First-principles data

At the DFT (PBE) level, MoAl₃ (space group I4/mmm) shows a N(E) within ~0.2 eV of E_F of 0.746 states/eV per atom and a Fermi velocity averaged over the Fermi surface of 3.178 10⁵ m/s.
According to DFT (PBEsol), calcite-type InBO₃ (space group R3̄c) has a m_h* (harmonic average over directions) of 1.513 m₀.
At the rev-vdW-DF2 level, Sn₃N₄ (space group I4̄3d) shows a G_VRH of 46.96 GPa, a Hill-averaged Young's modulus of 120.9 GPa, a C11 of 123.0 GPa, a C12 of 80.22 GPa and a C44 of 78.97 GPa. As measured, Sn3N4 (γ, spinel, Fd-3m) has a shear modulus of 64 GPa (nanoindentation).
At the PBE+D4 level, SiC (space group P6̄m2) shows a heat of formation of 1.01 eV atom⁻¹. Experiment gives SiC (phase not stated) a formation enthalpy of -15 kcal/mol (298 K).
According to DFT (r2SCAN), HfGeTi₂O₈ (space group P2) (+1.2% biaxial strain in the (001) plane) has a lattice constant a of 5.433 Å, a b-axis lattice constant of 5.439 Å, a cell parameter along the c axis of 5.548 Å, a density of 5.510 g/cc, a mean nearest-neighbour distance of 1.930 Å and a minimum distance from Ge to its nearest neighbors of 1.893 Å.
At the GFN1-xTB (tight binding) level, In₂GaP₃ (space group P3m1) shows an atomic volume of 24.9 Å^3/atom.
According to SevenNet-l3i5 (machine-learned potential), MgZn₁₃ (space group Fm3̄c) has a v_L (polycrystal) of 3.635 km/s, a transverse acoustic velocity v_T in polycrystalline form of 1.369 km/s and a Debye temperature from elastic constants of 182.2 K.
At the DFT (PBEsol) level, RbCdBr₃ (space group Pm3̄m) shows an average electron effective mass of 0.15 m₀.
At the bond-order (force field) level, ordered Zn₀.₂₅Cd₀.₇₅Te (space group P4̄3m) (-2.4% uniaxial strain along [110]) shows an E_strain of 2.896 meV/atom and a tension-positive uniaxial stress of -1.179 GPa.
At the DFT (PBE) level, NaBaTiBiO₆ (space group F4̄3m) (-2% uniaxial strain along [001]) shows an E_strain of 4.443 meV/atom and a tension-positive uniaxial stress of -5.151 GPa.
At the DFT (PBEsol) level, theta-Al₂O₃ (+1% uniaxial strain along [001]) shows a m_h* (harmonic average over directions) of 4.104 m₀, an E_strain of 0.748 meV/atom and a tension-positive uniaxial stress of 2.714 GPa.
At the DFT-LDA level, ordered Cd₀.₅Zn₀.₅ (space group P6̄m2) shows a heat of formation of 0.13 eV atom⁻¹.
According to rSCAN, TaW₂Mo₂C₅ (space group P3m1) (P3m1 order with 7% unlike pairs) has a N(E) within ~0.4 eV of E_F of 0.290 states/eV per atom.
At the PW91 level, W₂Ti₂C₃Si (space group P3̄m1) shows a calculated E_g of 0.00 eV.
According to r²SCAN+D3(BJ), a 2D sheet of ordered GaTe₀.₅Se₀.₅ (remark: doubtful) has an ionisation energy of 5.62 eV.
According to DFT (r2SCAN), CoPdGeSi (space group Pm) has an atomic volume of 13.7 Å^3/atom.
According to DFT-LDA, ordered GaSe₀.₅S₀.₅ (space group P3̄m1) has a C33 of 37.93 GPa, a C44 of 9.07 GPa and a Voigt-Reuss-Hill Poisson ratio ν_VRH of 0.253.
According to DFT (PBEsol), InBAl₂N₄ (space group P4̄2m) (remark: without LO-TO splitting) has a maximum zone-center phonon frequency (no LO-TO splitting) of 731 1/cm.
At the HSE06@PBE level, Al3B5N8 (space group Pmm2) (at 3 GPa) shows a calculated E_g (direct) of 4.946 eV.
At the DFT (PBE) level, AlPb₂BiO₆ (space group Fm3̄m) shows a heat of formation of -1.39 eV atom⁻¹.
At the optB88-vdW level, HfSnO₄ (space group R3̄m) shows an atomic volume of 11.2 Å^3/atom.
At the DFT (PBE) level, CuAl2-type CrSb₂ (spins ferromagnetic) shows a lattice constant a of 6.545 Å, a cell parameter along the c axis of 5.773 Å, a density of 7.939 g/cc and a mean nearest-neighbour distance of 2.854 Å. In the lab, CrSb2 (loellingite, Pnnm) shows a density of 7.24 g/cm³.
According to DFT (PBEsol), PdRu₃ (space group Pm3̄m) has a K_0 of 310 GPa.
According to PBE+D3(BJ), TiS₂ (space group P3̄m1) has a lowest ω_opt(Γ) (< 0 if imaginary) of 165.8 1/cm.
According to GW (G0W0 from LDA), GeTiO3 (space group Pm-3m) (remark: doubtful: the step to a band edge, which was taken from another method's bands, may not hold here) has a calculated E_g (direct) of 3.357 eV.
According to GLLB-SC, Pb2AsI (space group Amm2) (remark: doubtful) has a m_h* (harmonic average over directions) of 0.202 m₀.
At the DFT (PBE) level, W₃Ge₂Si₄ (space group Cm) (+0.75% biaxial strain in the (001) plane) shows an atomic volume of 14.4 Å^3/atom.
At the PET-OMat-S (machine-learned potential) level, Ta₂NbC₃ (space group P6̄2c) (remark: without LO-TO splitting) shows a maximum zone-center phonon frequency (no LO-TO splitting) of 747 1/cm.
According to HSEsol, ordered Zr₀.₅Ti₀.₅S₂ (space group P3̄m1) (remark: doubtful: the step to a band edge, which was taken from another method's bands, may not hold here) has a calculated E_g (direct) of 1.031 eV.
According to DFT (PBEsol), ScRe₂SiC (space group Cmcm) has a heat of formation of -0.34 eV atom⁻¹.
According to optB88-vdW, ZrSSe (space group P6̄m2) (remark: doubtful) has a N(E) within ~0.2 eV of E_F of 0.190 states/eV per atom.
According to optB86b-vdW, GaRu₃C (space group Pm3̄m) has an atomic volume of 12.8 Å^3/atom.